With GGA-PBEsol, we obtain for NbRh6Be5 [Immm] (compare: mixture) a volume in PBEsol of 11.45 Å³ per atom and a formation energy in PBEsol of -0.614 eV per atom.
Calculations on Cu2CdGeTe3Se [Cm] with r²SCAN yield a volume of 27 Å³ per atom.
With r²SCAN, we obtain for Hf3PbC2 [P63/mmc] a calculated band gap of 0.0 eV.
With r²SCAN, we obtain for K2NaAlP2 [Ibam] a volume of 25 Å³ per atom.
With r²SCAN, we obtain for ZrNi3P2 [C2/m] a volume of 13 Å³ per atom.
With diffusion Monte Carlo on cohesion (with LDA's fixed nodes), we obtain for K2PtCl6-type Rb2TeCl6 a cohesive energy by diffusion Monte Carlo of 2.75 eV per atom.
Calculations on α-LaB3O6 with r²SCAN yield a shear modulus of 56 GPa and a Young's modulus of 147 GPa.
Calculations on Sr4HfO6 [R-3c] with r²SCAN yield a formation energy of -3.2 eV per atom.
With r²SCAN, we obtain for Li2Sc(HPO4)(PO4) [P21] a magnetic moment of 0.0 μB per atom.
Calculations on V2CAs [P63/mmc] with r²SCAN yield a magnetic moment of 0.0 μB per atom.
Calculations on Mn3Fe3Ga2 [P-4m2] with r²SCAN yield a formation energy of -0.1 eV per atom.
With HSE, we obtain for NaAgF2 [R-3m] a calculated least direct gap of 3.74 eV.
Calculations on 2H-BaNiO3 [P63/mmc] with r2SCAN+U yield a magnetic moment of 0.0 μB per atom.
Calculations on a (110) slab of Hf5Te4 [I4/m] with r2SCAN+rVV10 yield a surface energy of 0.7 J/m².
With derived from the RPA on the volume (on r2SCAN's orbitals), we obtain for Al4SiO8 [C2/m] a density by the RPA of 3.505 g/cm³. In experiments on Al4SiO8 (2:1 mullite, Pbam), the density is 3.125 g/cm³ (298 K, X-ray diffraction).
With r²SCAN, we obtain for AlSiCN [Pmc21] a density of 3.23 g/cm³, an energy above competing phases of 197 meV/atom and a cohesive energy of 5.93 eV/atom.
Calculations on Fe5Ga2Si [C2/m] with r²SCAN yield a bulk modulus of 151 GPa.
With a learned potential, harmonic, on a structure that the potential relaxed and DFT didn't, we obtain for Cd2ZnSe3 [Cmc21] a lowest optical phonon at Γ (negative if imaginary) by a learned potential of 39 cm⁻¹, a highest phonon at Γ without the LO shift by a learned potential of 219 cm⁻¹, a lowest phonon among the waves that double the cell (negative if imaginary) by a learned potential of 32 cm⁻¹, a most imaginary phonon (negative, or 0 if there is none) by a learned potential of 0 cm⁻¹, a top of the phonon spectrum by a learned potential of 237 cm⁻¹ and a mean phonon frequency by a learned potential of 138 cm⁻¹.
With r²SCAN, we obtain for quaternary Heusler VFeCoAl a largest atomic moment of 1.51 μB, a magnetisation of 0.00 T and a size of the spin polarisation at Fermi level of 0.00 %.
With r²SCAN, we obtain for Mn3Pd7 [I4/mmm] (remark: the magnetic order is undecided) a largest atomic moment of 4.21 μB, a magnetisation of 0.00 T, a size of the spin polarisation at Fermi level of 0.00 % and a lead of parallel spins over the best other order of -88 meV per magnetic atom.
With the RPA on the spins' coupling (on r2SCAN+U's orbitals), we obtain for MnSnF4 [P-1] a lead of parallel spins by the RPA of -9 meV per magnetic atom and a coupling across one anion by the RPA of -2.3 meV.
Calculations on Au2RuSn [P4/mmm] with r²SCAN yield a shear modulus of 52.6 GPa and a Young's modulus of 143 GPa.
Calculations on a (100) slab of CdS2O3·2H2O [P21/c] with r2SCAN+rVV10 yield an ionization energy of 7.1 eV.
Calculations on As4Se4 [P21/c] with r²SCAN yield a formation energy of -0.1 eV per atom. When it is measured, the formation enthalpy is -154 kJ/mol, or -0.2 eV/atom (monoclinic, 298.15 K).